Simulation summary

| Crystal | System | Theory | Remark | Zr-91 spin-dipolar hyperfine constant A_dip (A∥ = A_iso + 2A_dip) [MHz] |
|---|---|---|---|---|
| m-ZrO2 | La-for-Zr substitution neighboring a Nb-for-Zr substitution, charge +1, spin 1/2, about C1 symmetry, nucleus: Zr with 7 O at 2.01 to 2.50 Å, 2.21 Å from the atom with the most spin | r2SCAN on HSE06 geometries | a lower, rearranged state exists; the isotropic part lacks core polarization; in a test radical the isotropic part was over 25% off the all-electron value | -1.09 |